A Ga atom (bonded to 1 H at 1.82 Å and 4 N at 1.98 to 2.06 Å; bonded to the added H; 3.4 Å into the GaN from the interface at the Ga face (0001) of GaN) at interstitial H (charge -1; 2.7 Å into the GaN from the interface at the Ga face (0001) of GaN) in a stack of Al₂O₃-on-GaN heterostructure with (0001) substrate orientation was studied in HSE06 ΔSCF (remark: atoms' shifts narrowly missed their lab check; one small model of the interface; the glass has partly ordered), where its defect-induced shift in the Ga 2p binding energy of the same atom equals -0.72 eV.

the reaction Al(dmap)(CH3)2* → Al(CH3)2* + dmap* on Ni(111) (dmap: 1-dimethylamino-2-propoxide) was studied in harmonic transition-state theory on rev-vdW-DF2 (remark: this method missed its lab check on barriers; a pose with a barely broken bond is lower; only an estimate, as no saddle converged; further bonds break past the saddle), where its log10 of the forward rate constant in s⁻¹ at 200 °C equals 1.2, its log10 of the forward rate constant in s⁻¹ at 300 °C equals 3.1 and its log10 of the forward rate constant in s⁻¹ at 400 °C equals 4.5.

Within ωB97X-D3(BJ), gaseous Pt(SiH2Cl)(CH3)2Cl(CO)2 is found to have a magnitude of the dipole moment of 3.05 D.

Chromium substituting for lanthanum (CrLa) in A-type lanthanum sesquioxide (charge +1, spin 1, about C3v symmetry, nucleus: Cr with 4 O at 1.77 to 1.82 Å, part of the defect and with the most spin) was studied in PBEsol on HSE06 geometries (remark: transition-metal guests' couplings missed their lab check; the orbital term is left out, and may be large), where its isotropic ⁵³Cr hyperfine coupling constant equals 23.4 MHz and its b(⁵³Cr) (hyperfine convention A∥ = a_iso + 2b) equals -10.8 MHz.

Germanium substituting for cadmium (GeCd) in zinc-blende cadmium(II) telluride (charge +2, atom: Te with 1 Ge at 2.66 Å and 3 Cd at 2.98 Å, 2.7 Å from the defect) was studied in r2SCAN ΔSCF (remark: such values missed their lab check, which had only other elements; less sure, as charge may have moved towards the hole), where its Te 3d core-electron binding energy shift (ΔCEBE) relative to the pristine lattice equals 1.07 eV and its final-state contribution to the Te 3d core-level shift relative to the perfect crystal equals -0.15 eV.

The complex of substitutional Cu_Al with off-centre S_Al in aluminium (Al) (Fm-3m, cubic) (108-site supercell, 4.10 Å apart, on lattice sites 4.88 Å apart, sharing 2 host neighbours, S beside 3 Al) was studied in PBEsol on rescaled r2SCAN geometries (remark: the same calculation in r2SCAN missed its lab check on indium's pairs in Cu and Ag; may include binding to the vacancy beside S; may not be converged with the k-mesh), where its pair binding energy (positive when binding is favorable) equals 0.019 eV.

Within ωB97M-V/SMD//B3LYP-D4, the aqueous-phase reaction of HF plus HCl with the low-k SiCOH model cluster Si(OSiH₃)(CH₃)₂–OSiH₃ that breaks the Si–O bond (3 further explicit waters, etchant at 1 mol/L, its parts already together, associative path) (remark: this method missed its lab check; the change with temperature is unreliable) is found to have a Gibbs free energy barrier at 80 °C (largest rise from the reactants or any preceding minimum) of 87.1 kJ/mol and a log₁₀(k_TST/s⁻¹) per bond (80 °C, [preassociated etchant] = 1 M) of 0.0.

A Ga atom (bonded to 4 O; 3.40 Å from the defect) at interstitial H (charge -1; as H on metal; nearest metals In at 1.7 Å, In at 2.7 Å, In at 2.9 Å, In at 3.3 Å and In at 3.4 Å) in amorphous ternary oxide containing indium and gallium in a mole ratio of 2 to 1 was studied in HSE06 on r2SCAN geometries (remark: such values missed their lab check; a learned potential made the glass; usually not the lowest form at this charge; includes a lasting rearrangement of the glass), where its ⁷¹Ga quadrupole coupling C_Q (eQV_zz/h) equals 16.3 MHz.

Within DFT (LDA), WSSe bilayer on the AbA BcB-to-AbA CaC sliding path, upper layer Se-W-S and lower layer S-W-Se (bottom to top) (at +2% biaxial strain, sites lettered from the bottom, anions in capitals) (remark: not checked against measurements) is found to have a lattice constant (fixed at the monolayer value under this strain) of 3.255 Å, a change in the vacuum-to-vacuum electric potential difference, top minus bottom of 119.2 mV, a switchable 2D polarization (half the absolute change in out-of-plane dipole moment per unit area) of 0.528 pC/m, a barrier height along the sliding path of 17.91 meV per unit cell, an area-normalised energy barrier to interlayer sliding of 1.953 meV/Å^2 and a maximum lateral force per unit area during interlayer sliding of 533 MPa.

The vacancy–silicon complex (VGa–SiGa) in hexagonal gallium mononitride (charge 0, C1 symmetry, local vibrational mode: the 3rd highest of 7, mainly a stretch of N-Si) was studied in RPBE at r2SCAN's lattice (remark: the ground state's spin is unsure; may lie within the host's longitudinal optical band), where its harmonic vibrational frequency equals 748 cm-1.

the B-decorated (20-21)[1-210] symmetric tilt grain boundary in hcp Ru (interstitial, 4.18 solute atoms per nm²) was studied in r2SCAN + Landauer transport (remark: this method missed its lab check on pure metals' clean boundaries; may not be converged), where its solute-induced increase in specific grain boundary resistance equals 0.012 fΩ m², its AR equals 0.479 fΩ m², its average electron reflection coefficient equals 41.8 % and its area-normalized Landauer conductance equals 0.8736 ×10¹⁵ S/m².

Within HSE06 on r2SCAN geometries, a Ga atom (bonded to 4 O; 2.76 Å from the defect) at an O vacancy (charge 0; the missing O was bonded to 4 Ga; nearest metals Ga at 1.9 Å, Ga at 1.9 Å, Ga at 2.4 Å, Ga at 2.8 Å and Ga at 3.1 Å) in amorphous ternary oxide containing indium and gallium in a mole ratio of 1 to 5 (remark: such values missed their lab check; a learned potential made the glass; includes a lasting rearrangement of the glass) is found to have a ⁷¹Ga quadrupole coupling C_Q (eQV_zz/h) of -11.3 MHz.

Within RPBE//rev-vdW-DF2, HCOOH* → HCO* + OH* on Mo(321) precovered with 7.2 Cl atoms/nm² (1.11 nm² cell) (remark: any barrier to entering the layer is left out) is found to have a transition-state energy relative to the gas-phase reactant of 0.75 eV.

an isolated slab with 6 metal-atom layers built from bulk ferroelectric Pca21 Hf₀.₅Zr₀.₅O₂ in the (100) orientation (polar axis c, Hf and Zr in alternate planes, 1×2 cell, bare, doped with 1 Ba for Hf and 1 O vacancy per 51 Å² cell, dopants in the middle layers) was studied in r2SCAN on r2SCAN+rVV10 geometries (remark: not checked against measurements), where its energy of solution per Ba ion, rock-salt BaO taken up, monoclinic HfO₂ given off equals 1.546 eV per Ba.

Vacancy-assisted osmium migration in dipalladium silicide (Pd₂Si) (P-62m, hexagonal) (on Pd's site, paired with a vacancy of Pd, rich limits set by the pure elements or spontaneous vacancies, ignoring other compounds) was studied in PBEsol on r2SCAN geometries (remark: the same calculation in r2SCAN missed its lab check; diffusion in real samples may be far faster), where its activation energy of diffusion with equilibrium vacancies, Pd-rich equals 3.14 eV and its activation energy of diffusion with equilibrium vacancies, Si-rich equals 1.99 eV.

Within hybrid DFT (HSE06), the zirconium–zirconium complex (ZrHf–ZrHf) in hafnium(IV) oxide (HfO₂) (Pca2₁, orthorhombic) (charge -1, spin 1/2, about C1 symmetry, nucleus: O with 2 Hf at 2.11 to 2.12 Å and 2 Zr at 2.20 to 2.26 Å, 2.2 Å from the atom with the most spin) (remark: the electron may be partly the host's own) is found to have an atomic p spin population ρ_p (PAW sphere) of 0.019 electrons.

the ligand redistribution WH₃(O)F(g) + SiH₄(g) → WH₄(O)(g) + SiH₃F(g) was studied in ωB97X-D3(BJ), where its R_W–F (reacting bond in reactant 1) equals 1.87 Å, its BO_Mayer(W–F) of the reacting bond in reactant 1 equals 0.95, its Hirshfeld partial charge on the W atom of the first reactant equals 0.67 e, its length of the silicon–hydrogen bond that reacts in the second reactant equals 1.48 Å, its Si–H Mayer bond order in the second reactant (reacting bond) equals 0.96 and its Si Hirshfeld charge (reactant 2) equals 0.29 e.

Within DFT (r2SCAN), interstitial zinc (Znᵢ) diffusion in c-boron monoarsenide (path: the lowest for long-range travel, charge +2) (remark: not checked against measurements) is found to have an E_m(ΔV/V_0 = -1.5%, hydrostatic strain) of 1.475 eV, an E_m(ΔV/V_0 = +1.5%, hydrostatic strain) of 1.401 eV, a diffusion barrier with -2% equibiaxial strain applied in the (001) plane (most favourable orientation) of 1.508 eV, a diffusion barrier with +2% equibiaxial strain applied in the (001) plane (most favourable orientation) of 1.356 eV, a migration energy at -1% strain under uniaxial stress along [110], most favorable orientation of 1.426 eV and a migration energy at +1% strain under uniaxial stress along [110], most favorable orientation of 1.391 eV.

An O atom (bonded to 3 Ga; 3.78 Å from the defect) at interstitial H (charge +1; as a hydroxyl; nearest metals Ga at 2.3 Å, Ga at 2.6 Å, Ga at 2.7 Å, Ga at 2.7 Å and Ga at 2.9 Å) in amorphous-phase Ga₂O₃ was studied in DFT (r2SCAN) (remark: such values missed their lab check; a learned potential made the glass), where its oxygen-17 quadrupolar coupling C_Q equals 3.42 MHz and its EFG tensor asymmetry equals 0.76.

a regular Si-Ge bond near the interface of SiO2 on Ge(001) (0.2 Å into the amorphous SiO2 from interface 2, total charge 0, reaction: Si-Ge + H2O → Si-OH + H-Ge) was studied in HISS (remark: one path at one site in one model; the bonds that change differ from those named; not checked against measurements), where its initial-state energy on the reaction path, measured from the bare neutral site and isolated H₂O equals -0.05 eV, its transition-state energy, E_TS, with the bare neutral site and H₂O in the gas phase as the energy zero equals 1.07 eV and its final-state energy relative to the isolated neutral site and gas-phase H₂O equals -0.07 eV.

The vacancy–silicon complex (VSb–SiSb) in zinc-blende gallium(III) antimonide (charge 0) was studied in DFT (r2SCAN) (remark: such values missed their lab check, which had only other elements; one k-point can split like atoms by about 0.3 eV), where its initial-state Ga 2p core-level shift ΔE_B with respect to the perfect crystal for the atom at 4.1 Å from the defect centre equals 0.36 eV, its initial-state Ga 2p core-level shift ΔE_B with respect to the perfect crystal for the atom at 4.4 Å from the defect centre equals -0.21 eV, its initial-state Sb 3d core-level shift ΔE_B with respect to the perfect crystal for the atom at 4.8 Å from the defect centre equals -0.07 eV, its initial-state Sb 3d core-level shift ΔE_B with respect to the perfect crystal for the atom at 4.9 Å from the defect centre equals 0.13 eV, its initial-state Sb 3d core-level shift ΔE_B with respect to the perfect crystal for the atom at 5.5 Å from the defect centre equals 0.03 eV and its initial-state Sb 3d core-level shift ΔE_B with respect to the perfect crystal for the atom at 5.6 Å from the defect centre equals -0.08 eV.

Within r2SCAN+rVV10//rev-vdW-DF2, solid Ti(C₅H4CMe3)2Cl₂ (molecular crystal, space group P212121, 4 formula units per primitive cell) (remark: the same calculation in rev-vdW-DF2 missed its lab check on differences between like compounds; melting and decomposition are ignored) is found to have a log10 vapour pressure (Pa) at 25 °C of -8.5, a log10 vapour pressure (Pa) at 200 °C of 0.7, a log10 vapour pressure (Pa) at 250 °C of 2.2, a log10 vapour pressure (Pa) at 300 °C of 3.4 and a solid–vapour equilibrium temperature at 1 Torr of 522 K.

An O atom (neighbours Zn at 1.84 Å (which has 4 O), Ga at 1.87 Å (4 O), In at 2.16 Å (6 O); 2.16 Å from the defect) at an O vacancy (charge +2; the missing O was bonded to 1 In, 1 Ga and 1 Zn; nearest metals In at 2.1 Å, Ga at 2.1 Å, Zn at 2.4 Å, In at 3.2 Å and Ga at 3.3 Å) in amorphous In-Ga-Zn oxide (In:Ga:Zn = 3:1:1) was studied in DFT (r2SCAN) (remark: such values missed their lab check; a learned potential made the glass), where its oxygen-17 quadrupolar coupling C_Q equals 3.98 MHz and its EFG tensor asymmetry equals 0.70.

Germanium substituting for molybdenum (GeMo) in molybdenum mononitride (MoN) (Pnma, orthorhombic) was studied in PBEsol on r2SCAN geometries (remark: not checked against measurements; the perfect host can distort, which makes this less sure), where its Ge impurity formation energy, referenced to bulk Ge and bulk Mo equals 3.40 eV.

Within PBEsol on HSE06 geometries, C on O's site next to Hf on Al's site in α-Al2O3 (R-3c) (charge 0, spin 1/2, about C1 symmetry, nucleus: Al with 5 O at 1.87 to 2.06 Å and 1 C at 1.91 Å, 1.91 Å from the atom with the most spin) (remark: the isotropic part lacks core polarization) is found to have an isotropic component of the aluminum-27 hyperfine interaction of -32.1 MHz and an axial part b of the aluminum-27 hyperfine interaction (A∥ = A_iso + 2b) of -0.62 MHz.

Within optB88-vdW//rev-vdW-DF2, the reaction Ta(Cp)* + H* → Ta* + CpH* on N-terminated ε-TaN(10-11) (remark: this method puts whole depositions too far uphill) is found to have a ΔE of reaction with adsorbates at infinite separation of 1.96 eV.

C diffusion along the coincidence interface of Rh(111) with TiN(001) (matched at 16:11 surface cells, rotated by 4.3°, TiN strained by 2.4% and -0.8%) was studied in RPBE (remark: the same calculation in r2SCAN missed its lab check; an idealized interface), where its diffusion barrier of interstitial C along [-101] equals 1.24 eV and its diffusion barrier of interstitial C along [1-21] equals 1.24 eV.

the reaction Pt(CH3)2(cod)* + O* → Pt(CH2)(CH3)(cod)* + OH* on Pt(111) (cod: 1,5-cyclooctadiene) was studied in harmonic transition-state theory on optB88-vdW//rev-vdW-DF2 (remark: the same calculation in rev-vdW-DF2 missed its lab check on barriers; a lower path, on which other bonds change too, may exist; a much lower path may exist), where its log10 k_fwd (s⁻¹ per site, unit coverages) at 200 °C equals -3.2, its log10 k_fwd (s⁻¹ per site, unit coverages) at 300 °C equals -0.4 and its log10 k_fwd (s⁻¹ per site, unit coverages) at 400 °C equals 1.6.

A C atom (in C2H5Zn; bonded to 2 H, C and Zn) of reacted ZnEt2 (split into C2H5Zn (on Cu and O) and C2H5O (with O from the slab, with no bond to the surface)) on bare, unpassivated (111) Cu₂O (coverage 0.81 per nm²) was studied in HSE06 ΔSCF on r2SCAN+rVV10 geometries (remark: its lab check passed, but had no case like this; another termination may be more stable; the surface is metastable, as it has a lower form; includes a rearrangement of the slab; other products may be lower), where its C 1s core-level binding energy (CLBE, from the surface's pre-adsorption vacuum level, aligned to one measured peak) equals 289.35 eV.

Within B2GP-PLYP-D3(BJ)//ωB97X-D3(BJ), the gas-phase ion-pair formation e⁻ + W(CO)5(thf) → W(CO)4(thf)⁻ + CO⁺ + e⁻ (thf: tetrahydrofuran) (remark: not checked against measurements) is found to have a thermochemical threshold at 0 K of 14.70 eV.

Within r2SCAN on r2SCAN+rVV10 geometries, a surface Si atom (bonded to 3 O and F, and to N of the adsorbate; 1.1 Å below the adsorbate-free surface's top heavy atom) beside intact adsorbed Hf(NEtMe)4 on SiO₂(101) (α-cristobalite, 4.9 F nm⁻²) (coverage 0.61 per nm²) is found to have a Si Bader charge (ground state) of 3.21 e and a final-state partial charge on Si from Bader analysis, including the charge of the core hole of 3.29 e.

Within HSE06-D3(BJ)//r2SCAN+rVV10, the reaction B(C2H5)2* → BH(C2H5)* + C2H4(g) (β-hydride elimination; the group's β H atom goes to the B atom that bore the alkyl) at the two atoms of one dimer (Si-B(C2H5)2 and Si-H) on Si(001) 2x1 (rest of the surface covered with H) (2.36 nm² cell) (remark: not checked against measurements) is found to have an energy of reaction including desorption of the gaseous product of 1.77 eV.